1. rhombohedral BiSbSeTe2 (space group #160), at 1.5 GPa: PET-MAD-S 1.6+D3(BJ) (machine-learned potential) lowest optical phonon at the zone centre (negative if imaginary) 43.84 cm⁻¹
2. zinc blende Si0.5Ge0.5, +1.5% equibiaxial strain in (001): GFN1-xTB (tight binding) lowest optical phonon at the zone centre (negative if imaginary) 321.9 cm⁻¹